First-principles data

Task: estimate the r2SCAN result for intermetallic Mg3Ag2Al [P4/mmm].
Answer: Mg–Ag nearest-neighbor distance 2.83 Å and Mg–Al nearest-neighbor distance 2.93 Å